Calculated properties

VCuK<sub>2</sub>Se<sub>4</sub> (Fddd); HSE06; calculated E<sub>g</sub>^dir 1.75 eV; calculated SOC-corrected band gap 1.44 eV
In2O2(CO3) (Pbam); HSE06; calculated E<sub>g</sub>^dir 3.61 eV; calculated SOC-corrected band gap 3.48 eV
AcLaNa<sub>2</sub>O<sub>2</sub>N<sub>2</sub>H<sub>2</sub> (C2/m); PBE0; calculated E<sub>g</sub>^dir 4.07 eV; density 5.26 g cm⁻³; formation energy with respect to competing phases 44 meV atom⁻¹
TiZnCuKSe<sub>3</sub>S (P1); HSE06; calculated E<sub>g</sub>^dir 2.73 eV
AgBa<sub>2</sub>Li<sub>2</sub>AsTe<sub>2</sub> (P6<sub>3</sub>/mmc); r2SCANh; calculated E<sub>g</sub>^dir 1.45 eV; density 5.06 g cm⁻³; formation energy with respect to competing phases 22 meV atom⁻¹
LiTaO2 (P63/mmc); HSE06; calculated E<sub>g</sub>^dir 2.71 eV
Li<sub>3</sub>B<sub>13</sub>N<sub>14</sub> (Pm); HSE06; calculated E<sub>g</sub>^dir 2.71 eV
Th<sub>2</sub>O<sub>3</sub>Te (P4/nmm); HSE06; calculated E<sub>g</sub>^dir 1.66 eV
Sc<sub>2</sub>Mg<sub>2</sub>O<sub>5</sub> (R-3m); HSE06; calculated E<sub>g</sub>^dir 6.13 eV
Ca2Ni3O8 (R-3m); r2SCAN+U+rVV10; calculated E<sub>g</sub>^dir 1.18 eV
Na2HfMoO6 (P-31c); HSE06; calculated E<sub>g</sub>^dir 4.21 eV
MgSc<sub>4</sub>S<sub>8</sub>H<sub>2</sub> (Imm2); HSE06; calculated E<sub>g</sub>^dir 2.51 eV